DFT results

zincblende gallium phosphide, Al incorporated on the Ga sublattice, charge q = 0, n_def = 1×10²⁰ cm⁻³ | PBEsol (partly with r2SCAN force constants) + T-matrix and Boltzmann transport (remark: the same calculation in r2SCAN missed its lab check) | average phonon-defect relaxation rate 1/τ at 0.5 THz, force-constant change only: 0.00014 ns⁻¹ | average phonon-defect relaxation rate 1/τ at 1 THz, force-constant change only: 0.0028 ns⁻¹ | average phonon-defect relaxation rate 1/τ at 1.5 THz, force-constant change only: 0.021 ns⁻¹ | average phonon-defect relaxation rate 1/τ at 2 THz, force-constant change only: 0.11 ns⁻¹ | average phonon-defect relaxation rate 1/τ at 3 THz, force-constant change only: 1.8 ns⁻¹